Compound & Case & Method & Remark & Result \\
\hline
thermal ALD of Cu on Cu(111) from [CuI]3, then HI, then H2 & doses: 10 Pa for 2 s then 100 Pa for 10 s then 100 Pa for 10 s, with 5 s purges & a mean-field microkinetic model on optB88-vdW//rev-vdW-DF2 (worse than guessing on published processes) & this model missed its lab check; growth may be false or begin too cold, as the functionals may put it too far downhill & lowest temperature of the ALD window (scanned from 50 to 400 °C) 275 °C; highest temperature of the ALD window (scanned from 50 to 400 °C) 300 °C \\
thermal ALD cycle Ru(dmbd)(CO)$_3$ / purge / O$_3$ / purge for Ru on Ru(10$\bar{1}$1) & doses: 10 Pa for 2 s then 100 Pa for 10 s, with 5 s purges, dmbd: 2,3-dimethylbutadiene & a mean-field microkinetic model on RPBE//rev-vdW-DF2 (worse than guessing on published processes) & this model missed its lab check; the precursor already loosens a ligand as it lands; the model has no sink for the precursor's carbon, so any that stays limits growth; saturation is unsure, as dense layers rebuild the surface & lowest temperature of the ALD window (scanned from 50 to 400 °C) 175 °C \\
thermal ALD of Rh on Rh(111) from [RhCl(CO)2]2, then HI, then H2 & doses: 10 Pa for 2 s then 100 Pa for 10 s then 100 Pa for 10 s, with 5 s purges & a mean-field microkinetic model on rev-vdW-DF2 (worse than guessing on published processes) & this model missed its lab check; the model has no sink for the precursor's carbon, so any that stays limits growth; by-products leave only because the model's crowding weakens their binding & lowest temperature of the ALD window (scanned from 50 to 400 °C) 125 °C \\
thermal ALD process for NiAl with NiCl$_2$ as the first precursor and Al(C$_2$H$_5$)$_3$ as the second reactant on Al-terminated NiAl(100) & doses: 10 Pa for 2 s then 100 Pa for 10 s, with 5 s purges & a mean-field microkinetic model on optB88-vdW//rev-vdW-DF2 (worse than guessing on published processes) & this model missed its lab check; depends on steps whose barriers are unknown; the window may not be saturated; growth may be false or begin too cold, as the functionals may put it too far downhill; growth from the precursor alone may be false; near this end, the cycles swing, perhaps falsely, and their mean is taken & lowest temperature of the ALD window (scanned from 50 to 400 °C) 100 °C; highest temperature of the ALD window (scanned from 50 to 400 °C) 100 °C \\